First-principles data

Compound & Space group & Case & Functional & Remark & Result \\
\hline
Mg$_{7}$Au$_{2}$In & I4/mmm & neutral Mg monovacancy (V$_{\mathrm{Mg}}$) (2-fold site), 50-atom cell & AM05 & doubtful: a label or description may not fit the structure that was computed & average DOS within approximately ±0.4 eV of the Fermi level 0.378 states/eV per atom \\
Ti$_{2}$AlC MAX phase & - & - & r2SCAN meta-GGA & - & average DOS within approximately ±0.4 eV of the Fermi level 0.365 states/eV per atom \\
CrIr$_{3}$ & Pmmn & - & DFT (PBEsol) & without LO-TO splitting & top zone-centre optical mode 268 cm^-1 \\
BaCuSi & P4/nmm & - & DFT (PBEsol) & without LO-TO splitting & top zone-centre optical mode 309 cm^-1 \\
GeO & Pca2$_{1}$ & - & rVV10 & - & theoretical band-gap energy 1.99 eV \\
Ti$_{6}$CoS$_{2}$ & P$\bar{6}$2m & - & DFT (PBEsol) & - & average DOS within approximately ±0.2 eV of the Fermi level 0.658 states/eV per atom; isotropic shear modulus μ (Hill approximation) 90.34 GPa; E$_{Hill}$ 228.7 GPa; elastic stiffness c11 281.9 GPa; elastic stiffness c12 106.2 GPa; elastic stiffness c13 107.2 GPa \\
LaOsGe$_{3}$(100) slab & I4mm & 8.8 Å film & HSE06 hybrid DFT & doubtful & average DOS within approximately ±0.2 eV of the Fermi level 0.354 states/eV per atom \\
TiHf$_{2}$NbC$_{4}$ & R3m & neutral Hf antisite on the Nb site (Hf$_{\mathrm{Nb}}$), 32-atom cell, from the pure elements & r2SCAN+SOC & doubtful: it includes the strain energy of another functional's geometry & formation energy -0.78 eV \\
ordered Cd$_{0.5}$Hg$_{0.5}$Se(010) slab & Cm & 6.5 Å film & r2SCAN meta-GGA & - & ionization potential (IP) 5.67 eV \\
Ti8Ta2Rh & P-1 & Nb substituting for Ti (next to 1 Rh, 1 Ta and 9 Ti), 1 in 24 & r2SCAN meta-GGA & - & average DOS within approximately ±0.4 eV of the Fermi level 1.228 states/eV per atom \\
K3NaZn2Sn2 & Pm & Cs substituting for K (site 3 of 3), 1 in 12 & HSE06 hybrid DFT & - & substitutional energy 0.12 eV \\
CaInO$_{2}$Cl & C2/m & neutral In monovacancy (V$_{\mathrm{In}}$), 30-atom cell & PBEsol+SOC & - & total spin moment per cell 2.998 μB; largest single-site spin moment (m$_{max}$) 0.645 μB; maximum absolute local orbital moment 0.007 μB \\